Calculated properties

According to r2SCAN+rVV10 with HSE06 band edges, cubic Pt(110) on top of cubic ZrOS(110) (remark: this method failed a lab check: a barrier's change between two metals on one substrate) has an electron injection barrier of 1.58 eV and a hole injection barrier of 1.90 eV.